MgSiN2 (P3m1, #156), C_N (4-fold site), 1 of 18 replaced
functional: DFT-LDA
net spin magnetisation per cell: 1 μ_B
maximum spin magnetic moment on a single atom: 0.661 μ_B

delafossite CuInO2, In_Cu⁰, 28 atoms per supercell
functional: PBE0+D3(BJ)-ATM
calculated widest band gap in the vicinity of the Fermi level: 1.525 eV
calculated energy of the lowest unoccupied state relative to the highest occupied state: 1.525 eV

bismuth scandium aluminum oxide (BiScAl2O6) (R3, #146), Li_i⁰, 40-atom supercell, referenced to the pure elements
functional: r2SCAN meta-GGA
E_form: 2.33 eV

Mg2SnSiN4 (I-4)
functional: PET-OMAD-S (machine-learned potential)
average volume per atom: 12.2 Å3/atom

Si2GeO6 (C2)
functional: GGA-PBEsol
remark: doubtful
mh* (harmonic average over directions): 3.374 mₑ

WMoS3Se (Cm, #8), free-standing 2D crystal, layer count 1
functional: HSE06@PBE
calculated Eg (direct): 2.206 eV

In2AlAsSb2 (P3m1, #156), Cd_Al, 1 of 4 replaced
functional: r2SCAN meta-GGA
lattice constant a: 4.421 Å
unit-cell edge length c: 11.04 Å
mean dopant–neighbour distance over the 4 closest atoms: 2.754 Å
lattice volume change on a per-atom basis: 0.710 %

Ru, thin film exposing the (10-10) face, about 7 Å thick, with nickel in place of the outermost ruthenium
functional: revPBE
calculated E_gap: 0.00 eV